Calculated properties

W$_{4}$S$_{3}$Se$_{5}$ (P3m1, #156) (15% unlike-species pairs, P3m1 ordering) was studied in LDA (remark: doubtful: it includes the strain energy of another functional's geometry), where its formation energy equals -0.8 eV/atom.
fluorite TiO$_{2}$ was studied in LDA, where its calculated band gap equals 1.1 eV. Experimentally, TiO2 (anatase, I41/amd) has a band gap of 3.2 eV (bulk).
Within GGA-PBE, Si$_{2}$GeSn (Pmma, #51) is found to have a density of states within about 0.2 eV of the Fermi level of 0.101 states/eV per atom.
Within PET-MAD-S 1.6 (machine-learned potential), Cs$_{3}$Na$_{2}$Cl$_{5}$ (P4/mmm, #123) is found to have a formation energy of -2.1 eV/atom.
ScInN$_{2}$ (P4/mmm, #123) (under uniaxial strain of -3% in the [110] direction) was studied in GGA-PBEsol, where its mean transverse strain equals 0.916 %.
Within PW91, a sheet of Bi3SbSe6 (remark: doubtful) is found to have an electron affinity of 5.0 eV.
LiInS2 (P3m1) was studied in GGA-PBEsol (remark: doubtful), where its mean electronic relative permittivity equals 5.463.
Within GGA-PBEsol, BaSr3Si4N8 (Cm) (+1.5% biaxial strain in the (001) plane) is found to have a mean electron effective mass of 0.40 m_e.